Simulation summary

At the DFT-r2SCAN level, the (100) surface plane of NbIr₂Cu (I4/mmm, no. 139) (film 7.9 angstroms in thickness) shows a density of states within about 0.2 eV of the Fermi level of 0.820 states/eV per atom.
According to DFT-r2SCAN, the (101) surface plane of Y₅Sc₄Rh₄ (I4/m, no. 87) (film 7.8 angstroms in thickness) has a density of states within about 0.2 eV of the Fermi level of 0.871 states/eV per atom.
At the DFT-HSE06 level, Zn₆SSe₂Te₃ (Cm, no. 8) shows a lattice constant a of 21.62 Å, a lattice constant b of 4.163 Å and a lattice constant c of 7.205 Å.
At the r²SCAN+D3(BJ) level, a 2D slab of Hf₄VS₈Se₂ (Cm, no. 8) (2L) shows a largest spin moment on one atom of 1.115 μB.